First-principles data

Calculations on a pair made of a Li-on-Zn substitution and a N-on-O substitution (Li_{Zn}–N_{O}) in Ga1 In1 O4 Zn1 (P2/m) (with its cations ordered, on the O site with 2 Ga + 2 Zn neighbours at a mean 2.03 Å, net spin 1 μB at charge -1 and 0 μB at charge -2) with HSE06 + one-dimensional multiphonon theory (remark: the pair isn't bound at some charges; depends on where the coupling is taken; such values missed their lab check badly, and real capture can be far faster) yield a direct multiphonon capture cross-section at 300 K (electron capture at charge -1) of 1.3e-22 cm², a direct multiphonon capture cross-section at 450 K (electron capture at charge -1) of 5.9e-21 cm², a direct multiphonon capture coefficient at 300 K (electron capture at charge -1) of 3e-15 cm³/s and an activation energy of the capture cross-section near 300 K (electron capture at charge -1) of 0.29 eV.
Calculations on a pair made of a N substitutional and O at an interstitial site (N_{Si}–O_{i}) in diamond cubic Si (net spin 1 μB at charge 0 and 0 μB at charge -1) with HISS + one-dimensional multiphonon theory with HSE06 coupling (remark: from an extrapolated curve; other routes probably dominate; such values missed their lab check badly, and real capture can be far faster) yield a direct multiphonon capture cross-section at 300 K (hole capture at charge -1) of 5.5e-22 cm².
Calculations on a Re-on-Al substitution (Re_{Al}) in corundum (Al2O3) (net spin 3 μB at charge +1 and 2 μB at charge 0) with HSE06 + one-dimensional multiphonon theory (remark: from an extrapolated curve; other routes probably dominate; depends on where the coupling is taken; such values missed their lab check badly, and real capture can be far faster) yield a direct multiphonon capture cross-section at 300 K (electron capture at charge +1) of 3.2e-22 cm², a direct multiphonon capture cross-section at 150 K (electron capture at charge +1) of 3.7e-22 cm², a direct multiphonon capture cross-section at 450 K (electron capture at charge +1) of 6.8e-22 cm², a direct multiphonon capture coefficient at 300 K (electron capture at charge +1) of 6e-15 cm³/s and an activation energy of the capture cross-section near 300 K (electron capture at charge +1) of 0.02 eV.
Calculations on a B-on-Ge substitution (B_{Ge}) in quartz-type GeO2 (net spin 2 μB at charge +1 and 1 μB at charge 0, in a metastable form at charge +1) with DD-r2SCAN + one-dimensional multiphonon theory with HSE06 coupling (remark: the same atoms are lower as another defect; the carrier changes its orbital on the way; from an extrapolated curve; near or past the s-wave limit, so it only shows fast capture; such values missed their lab check badly, and real capture can be far faster) yield a direct multiphonon capture cross-section at 300 K (hole capture at charge 0) of 2.1e-14 cm².
Calculations on a Ru-on-Ti substitution (Ru_{Ti}) in rutile (TiO2) (net spin 1 μB at charge -1 and 0 μB at charge -2) with r2SCAN + one-dimensional multiphonon theory with HSE06 coupling (remark: depends on the cell's size; the host also self-traps holes; other routes probably dominate; such values missed their lab check badly, and real capture can be far faster) yield a direct multiphonon capture cross-section at 300 K (hole capture at charge -2) of 9.4e-23 cm².
Calculations on Si on Al's site next to a vacancy of N in wurtzite AlN (P63mc) (net spin 1 μB at charge -1 and 0 μB at charge -2, in a metastable form at charge -1) with HISS + one-dimensional multiphonon theory with HSE06 coupling (remark: one charge is never the lowest (negative U); such values missed their lab check badly, and real capture can be far faster) yield a direct multiphonon capture cross-section at 300 K (electron capture at charge -1) of 4.4e-19 cm².
Calculations on B on Si's site in Si2N2O (Cmc21) (net spin 2 μB at charge +1 and 1 μB at charge 0) with HISS + one-dimensional multiphonon theory with HSE06 coupling (remark: such values missed their lab check badly, and real capture can be far faster) yield a direct multiphonon capture cross-section at 300 K (hole capture at charge 0) of 2.4e-15 cm².
With DD-r2SCAN + one-dimensional multiphonon theory with HSE06 coupling, we obtain for a pair made of a P-on-C substitution and a Sc-on-Si substitution (P_{C}–Sc_{Si}) in 4H-SiC (P6_3mc) (on the quasi-cubic site of C and the quasi-cubic site of Si, net spin 1 μB at charge +1 and 0 μB at charge 0) (remark: from an extrapolated curve; near or past the s-wave limit, so it only shows fast capture; such values missed their lab check badly, and real capture can be far faster) a direct multiphonon capture cross-section at 300 K (hole capture at charge 0) of 2.9e-14 cm².
With HSE06 + one-dimensional multiphonon theory, we obtain for As on N's site next to interstitial N in wurtzite GaN (P63mc) (net spin 1 μB at charge +2 and 0 μB at charge +1) (remark: it has rearranged away from the named sites; one charge is never the lowest (negative U); the pair isn't bound at some charges; such values missed their lab check badly, and real capture can be far faster) a direct multiphonon capture cross-section at 300 K (hole capture at charge +1) of 1.8e-19 cm², a direct multiphonon capture cross-section at 150 K (hole capture at charge +1) of 2.1e-20 cm², a direct multiphonon capture cross-section at 450 K (hole capture at charge +1) of 6.6e-19 cm², a direct multiphonon capture coefficient at 300 K (hole capture at charge +1) of 1.8e-12 cm³/s and an activation energy of the capture cross-section near 300 K (hole capture at charge +1) of 0.08 eV.
Calculations on an O-on-Sb substitution (O_{Sb}) in zinc-blende GaSb (F-43m) (net spin 1 μB at charge 0 and 0 μB at charge -1, in a metastable form at charge -1) with HSE06 + one-dimensional multiphonon theory (remark: one charge is never the lowest (negative U); such values missed their lab check badly, and real capture can be far faster) yield a direct multiphonon capture cross-section at 300 K (electron capture at charge 0) of 2.4e-13 cm², a direct multiphonon capture cross-section at 150 K (electron capture at charge 0) of 4.7e-13 cm², a direct multiphonon capture cross-section at 450 K (electron capture at charge 0) of 1.6e-13 cm², a direct multiphonon capture coefficient at 300 K (electron capture at charge 0) of 1.5e-05 cm³/s and an activation energy of the capture cross-section near 300 K (electron capture at charge 0) of -0.03 eV.
Calculations on a Sr-on-Hf substitution (Sr_{Hf}) in ferroelectric orthorhombic HfO2 (net spin 2 μB at charge +2 and 1 μB at charge +1, in a metastable form at charge +1) with HSE06 + one-dimensional multiphonon theory (remark: the same atoms are lower as another defect; from an extrapolated curve; such values missed their lab check badly, and real capture can be far faster) yield a direct multiphonon capture cross-section at 300 K (hole capture at charge +1) of 1.2e-17 cm², a direct multiphonon capture cross-section at 150 K (hole capture at charge +1) of 1.3e-18 cm², a direct multiphonon capture cross-section at 450 K (hole capture at charge +1) of 3.5e-17 cm², a direct multiphonon capture coefficient at 300 K (hole capture at charge +1) of 7.6e-11 cm³/s and an activation energy of the capture cross-section near 300 K (hole capture at charge +1) of 0.08 eV.
Calculations on a pair made of H at an interstitial site and an O interstitial (H_{i}–O_{i}) in beta-Ga2O3 (C2/m) (net spin 1 μB at charge +2 and 0 μB at charge +1) with DD-r2SCAN + one-dimensional multiphonon theory with HSE06 coupling (remark: the pair isn't bound at some charges; other routes probably dominate; such values missed their lab check badly, and real capture can be far faster) yield a direct multiphonon capture cross-section at 300 K (electron capture at charge +2) of 1.8e-22 cm².
With HISS + one-dimensional multiphonon theory with HSE06 coupling, we obtain for a pair made of a Ge-on-Si substitution and a Ge-on-Si substitution (Ge_{Si}–Ge_{Si}) in β-Si3N4 (net spin 0 μB at charge 0 and 1 μB at charge -1) (remark: one charge is never the lowest (negative U); the pair isn't bound at some charges; the carrier changes its orbital on the way; from an extrapolated curve; such values missed their lab check badly, and real capture can be far faster) a direct multiphonon capture cross-section at 300 K (electron capture at charge 0) of 9.7e-18 cm².
With HSE06 + one-dimensional multiphonon theory, we obtain for B on the N site (B_{N}) in c-BN (net spin 1 μB at charge +1 and 2 μB at charge 0) (remark: the spin is unsure; such values missed their lab check badly, and real capture can be far faster) a direct multiphonon capture cross-section at 300 K (hole capture at charge 0) of 4.5e-15 cm², a direct multiphonon capture cross-section at 150 K (hole capture at charge 0) of 6.1e-15 cm², a direct multiphonon capture cross-section at 450 K (hole capture at charge 0) of 4e-15 cm², a direct multiphonon capture coefficient at 300 K (hole capture at charge 0) of 5.2e-08 cm³/s and an activation energy of the capture cross-section near 300 K (hole capture at charge 0) of -0.01 eV.
With HSE06 + one-dimensional multiphonon theory, we obtain for a pair made of a P-on-Si substitution and a P-on-Si substitution (P_{Si}–P_{Si}) in α-quartz SiO2 (net spin 0 μB at charge +2 and 1 μB at charge +1) (remark: one charge is never the lowest (negative U); the pair isn't bound at some charges; one vibration describes it poorly; from an extrapolated curve; near or past the s-wave limit, so it only shows fast capture; such values missed their lab check badly, and real capture can be far faster) a direct multiphonon capture cross-section at 300 K (electron capture at charge +2) of 3.8e-12 cm², a direct multiphonon capture cross-section at 150 K (electron capture at charge +2) of 7.4e-12 cm², a direct multiphonon capture cross-section at 450 K (electron capture at charge +2) of 2.5e-12 cm², a direct multiphonon capture coefficient at 300 K (electron capture at charge +2) of 6.3e-05 cm³/s and an activation energy of the capture cross-section near 300 K (electron capture at charge +2) of -0.03 eV.
With r2SCAN + one-dimensional multiphonon theory with HSE06 coupling, we obtain for a pair made of a S-on-As substitution and H at an interstitial site (S_{As}–H_{i}) in zinc-blende GaAs (F-43m) (net spin 0 μB at charge +2 and 1 μB at charge +1, in a metastable form at charge +2) (remark: one charge is never the lowest (negative U); the pair isn't bound at some charges; the carrier changes its orbital on the way; depends on where the coupling is taken; such values missed their lab check badly, and real capture can be far faster) a direct multiphonon capture cross-section at 300 K (hole capture at charge +1) of 6.9e-18 cm².
Calculations on an As-on-Te substitution (As_{Te}) in zinc-blende CdTe (F-43m) (net spin 1 μB at charge 0 and 0 μB at charge -1) with HISS + one-dimensional multiphonon theory with HSE06 coupling (remark: one charge is never the lowest (negative U); other routes probably dominate; such values missed their lab check badly, and real capture can be far faster) yield a direct multiphonon capture cross-section at 300 K (electron capture at charge 0) of 3.5e-24 cm².
Calculations on a Mn-on-Zr substitution (Mn_{Zr}) in monoclinic ZrO2 (P2_1/c) (net spin 3 μB at charge 0 and 4 μB at charge -1) with DD-r2SCAN + one-dimensional multiphonon theory with HSE06 coupling (remark: the host also self-traps holes; from an extrapolated curve; other routes probably dominate; depends on where the coupling is taken; such values missed their lab check badly, and real capture can be far faster) yield a direct multiphonon capture cross-section at 300 K (hole capture at charge -1) of 6.7e-17 cm².
With HISS + one-dimensional multiphonon theory with HSE06 coupling, we obtain for H at an interstitial site (H_{i}) in Te1 Zn1 (F-43m) (net spin 1 μB at charge 0 and 0 μB at charge -1) (remark: one charge is never the lowest (negative U); one vibration describes it poorly; from an extrapolated curve; other routes probably dominate; such values missed their lab check badly, and real capture can be far faster) a direct multiphonon capture cross-section at 300 K (hole capture at charge -1) of 1.5e-15 cm².
Calculations on a pair made of an Ag-on-Zn substitution and a vacant O site (Ag_{Zn}–Va_{O}) in wurtzite ZnO (P6_3mc) (net spin 1 μB at charge 0 and 0 μB at charge -1) with DD-r2SCAN + one-dimensional multiphonon theory with HSE06 coupling (remark: one charge is never the lowest (negative U); near or past the s-wave limit, so it only shows fast capture; such values missed their lab check badly, and real capture can be far faster) yield a direct multiphonon capture cross-section at 300 K (electron capture at charge 0) of 8.3e-14 cm².
With HSE06 + one-dimensional multiphonon theory, we obtain for a Rh-on-Ga substitution (Rh_{Ga}) in CuAu-type InGaAs2 (net spin 1 μB at charge +1 and 2 μB at charge 0) (remark: the spin is unsure; from an extrapolated curve; such values missed their lab check badly, and real capture can be far faster) a direct multiphonon capture cross-section at 300 K (hole capture at charge 0) of 3.6e-14 cm², a direct multiphonon capture cross-section at 150 K (hole capture at charge 0) of 3.3e-14 cm², a direct multiphonon capture cross-section at 450 K (hole capture at charge 0) of 3.2e-14 cm², a direct multiphonon capture coefficient at 300 K (hole capture at charge 0) of 6.2e-07 cm³/s and an activation energy of the capture cross-section near 300 K (hole capture at charge 0) of 0.00 eV.
With r2SCAN + one-dimensional multiphonon theory with HSE06 coupling, we obtain for Ir on Ti's site in tetragonal SrTiO3 (I4/mcm) (net spin 1 μB at charge 0 and 0 μB at charge -1) (remark: the carrier changes its orbital on the way; depends on the cell's size; may include a distortion of the host itself; from an extrapolated curve; other routes probably dominate; such values missed their lab check badly, and real capture can be far faster) a direct multiphonon capture cross-section at 300 K (hole capture at charge -1) of 6.1e-17 cm².
With r2SCAN + one-dimensional multiphonon theory with HSE06 coupling, we obtain for a Sb-on-Al substitution (Sb_{Al}) in rhombohedral perovskite LaAlO3 (net spin 1 μB at charge +1 and 0 μB at charge 0) (remark: one charge is never the lowest (negative U); other routes probably dominate; such values missed their lab check badly, and real capture can be far faster) a direct multiphonon capture cross-section at 300 K (electron capture at charge +1) of 2.8e-18 cm².
Calculations on Sb on Y's site in cubic Y2O3 (Ia-3) (on the Y site with 6 O neighbours at a mean 2.28 Å, net spin 1 μB at charge +1 and 0 μB at charge 0) with r2SCAN + one-dimensional multiphonon theory with HSE06 coupling (remark: one charge is never the lowest (negative U); other routes probably dominate; such values missed their lab check badly, and real capture can be far faster) yield a direct multiphonon capture cross-section at 300 K (electron capture at charge +1) of 3.7e-17 cm².